First-principles data

A (110) slab of TiNbMoZn (P4mm, No. 99) (6.9 Å thick layer) was studied in BEEF-vdW, where its work function equals 4.66 eV.